Simulation summary

- YbZrO3 in Pnma: r²SCAN net magnetic moment μ 0.00 μB per atom
- LiMnO(SO4) in P-1: r2SCAN+U net magnetic moment μ 0.00 μB per atom
- EuIrGe in I41md: r²SCAN net magnetic moment μ 0.00 μB per atom
- Os2BeB2 in Immm: r²SCAN net magnetic moment μ 0.00 μB per atom